formula  symmetry  system  functional  result
Bi2Te3  R-3m  start: HSE06  G0W0@HSE06 with spin-orbit coupling  margin of the class by G0W0 0.56 eV; inversion energy by G0W0 (negative if inverted) -0.56 eV; lasting inversion energy by G0W0 -0.56 eV
AgSbSe  P2$_1$/c  start: HSE06  G0W0@HSE06 with spin-orbit coupling  margin of the class by G0W0 0.21 eV; inversion energy by G0W0 (negative if inverted) -0.25 eV